Computed values

DD-RSH-CAM gives an interstitial Zn atom (Zn_i) in Al7BN8 in Cm (ordered alloy) (remark: a lower state may be missing; the guest may have taken a host atom's site; this method missed its lab check on levels) a zero phonon line (hole capture at charge +1) of 3.44 eV, a relaxation energy (hole capture at charge +1) of 1.45 eV, a mean phonon energy (hole capture at charge +1) of 89 meV, a lower bound on the Huang Rhys factor (hole capture at charge +1) of 16.2, a classical barrier to nonradiative capture (hole capture at charge +1) of 0.69 eV and an emission peak if radiative (hole capture at charge +1) of 1.99 eV. DD-RSH-CAM gives Pd on B's site in h-BN in P63/mmc a zero phonon line (hole capture at charge -1) of 3.39 eV, a relaxation energy (hole capture at charge -1) of 0.52 eV, a mean phonon energy (hole capture at charge -1) of 113 meV, a lower bound on the Huang Rhys factor (hole capture at charge -1) of 4.6, a classical barrier to nonradiative capture (hole capture at charge -1) of 3.95 eV and an emission peak if radiative (hole capture at charge -1) of 2.87 eV. r2SCAN with HSE06 band edges gives Zr incorporated on the Si sublattice (Zr_Si) in beta-silicon nitride a zero phonon line (hole capture at charge -1) of 4.55 eV, a relaxation energy (hole capture at charge -1) of 1.01 eV, a mean phonon energy (hole capture at charge -1) of 91 meV, a lower bound on the Huang Rhys factor (hole capture at charge -1) of 11.1, a classical barrier to nonradiative capture (hole capture at charge -1) of 3.11 eV and an emission width at 300 K (hole capture at charge -1) of 0.73 eV. DD-RSH-CAM gives Ca on Si's site in 3C-SiC in F-43m (remark: a charge may not be stable) a zero phonon line (hole capture at charge -1) of 1.43 eV, a relaxation energy (hole capture at charge -1) of 0.43 eV, a mean phonon energy (hole capture at charge -1) of 60 meV, a lower bound on the Huang Rhys factor (hole capture at charge -1) of 7.2, a classical barrier to nonradiative capture (hole capture at charge -1) of 0.57 eV and an emission peak if radiative (hole capture at charge -1) of 1.00 eV. hybrid DFT (HSE06) gives an interstitial Cr atom (Cr_i) in B-tantala (remark: a lower state may be missing; this method missed its lab check on levels) a zero phonon line (electron capture at charge +4) of 3.58 eV, a relaxation energy (electron capture at charge +4) of 1.23 eV, a mean phonon energy (electron capture at charge +4) of 79 meV, a lower bound on the Huang Rhys factor (electron capture at charge +4) of 15.7, a classical barrier to nonradiative capture (electron capture at charge +4) of 1.12 eV and an emission peak if radiative (electron capture at charge +4) of 2.35 eV. DD-RSH-CAM predicts that Br incorporated on the Se sublattice (Br_Se) in monoclinic arsenic selenide (4e position, CN = 2 (As), average neighbour distance 2.43 Å) (remark: this method missed its lab check on levels) has a zero phonon line (hole capture at charge 0) of 1.16 eV, a relaxation energy (hole capture at charge 0) of 0.50 eV, a mean phonon energy (hole capture at charge 0) of 11 meV, a lower bound on the Huang Rhys factor (hole capture at charge 0) of 44.2, a classical barrier to nonradiative capture (hole capture at charge 0) of 0.22 eV and an emission peak if radiative (hole capture at charge 0) of 0.66 eV. r2SCAN with HSE06 band edges predicts that P incorporated on the O sublattice (P_O) in ordered Hf0.5Zr0.5O2 in P-1 (ordered alloy, host site 2i (neighbors: 1 × Hf, 2 × Zr, 1 × O, ⟨d⟩ = 2.20 Å)) (remark: this method missed its lab check on levels) has a zero phonon line (hole capture at charge -1) of 3.16 eV, a relaxation energy (hole capture at charge -1) of 0.97 eV, a mean phonon energy (hole capture at charge -1) of 56 meV, a lower bound on the Huang Rhys factor (hole capture at charge -1) of 17.5, a classical barrier to nonradiative capture (hole capture at charge -1) of 1.22 eV and an emission width at 300 K (hole capture at charge -1) of 0.62 eV. hybrid DFT (HSE06) predicts that O incorporated on the P sublattice (O_P) in cubic gallium(III) phosphide (remark: this method missed its lab check on levels) has a zero phonon line (hole capture at charge 0) of 1.40 eV, a relaxation energy (hole capture at charge 0) of 0.36 eV, a mean phonon energy (hole capture at charge 0) of 20 meV, a lower bound on the Huang Rhys factor (hole capture at charge 0) of 18.1, a classical barrier to nonradiative capture (hole capture at charge 0) of 0.75 eV and an emission peak if radiative (hole capture at charge 0) of 1.04 eV. DD-RSH-CAM predicts that Hf incorporated on the Al sublattice (Hf_Al) in w-aluminum nitride (remark: a lower state may be missing; this method missed its lab check on levels) has a zero phonon line (hole capture at charge 0) of 5.57 eV, a relaxation energy (hole capture at charge 0) of 1.03 eV, a mean phonon energy (hole capture at charge 0) of 76 meV, a lower bound on the Huang Rhys factor (hole capture at charge 0) of 13.5, a classical barrier to nonradiative capture (hole capture at charge 0) of 5.04 eV and an emission peak if radiative (hole capture at charge 0) of 4.54 eV. DD-RSH-CAM gives Ge incorporated on the Te sublattice (Ge_Te) in 2H-molybdenum ditelluride (remark: a lower state may be missing) a zero phonon line (hole capture at charge -1) of 0.89 eV, a relaxation energy (hole capture at charge -1) of 0.37 eV, a mean phonon energy (hole capture at charge -1) of 14 meV, a lower bound on the Huang Rhys factor (hole capture at charge -1) of 27.1, a classical barrier to nonradiative capture (hole capture at charge -1) of 0.19 eV and an emission peak if radiative (hole capture at charge -1) of 0.53 eV. hybrid DFT (HSE06) predicts that Ce incorporated on the Zr sublattice (Ce_Zr) in ZrO2 (zirconium dioxide) in Pca21 (remark: not checked against measurements) has a zero phonon line (hole capture at charge -1) of 3.40 eV, a relaxation energy (hole capture at charge -1) of 1.02 eV, a mean phonon energy (hole capture at charge -1) of 74 meV, a lower bound on the Huang Rhys factor (hole capture at charge -1) of 13.8, a classical barrier to nonradiative capture (hole capture at charge -1) of 1.39 eV and an emission peak if radiative (hole capture at charge -1) of 2.38 eV. hybrid DFT (HSE06) predicts that an interstitial B atom (B_i) in rhombohedral germanium monotelluride (remark: a lower state may be missing; a charge may not be stable; this method missed its lab check on levels) has a zero phonon line (hole capture at charge -3) of 0.43 eV, a relaxation energy (hole capture at charge -3) of 0.12 eV, a mean phonon energy (hole capture at charge -3) of 16 meV, a lower bound on the Huang Rhys factor (hole capture at charge -3) of 7.7, a classical barrier to nonradiative capture (hole capture at charge -3) of 0.19 eV and an emission peak if radiative (hole capture at charge -3) of 0.31 eV.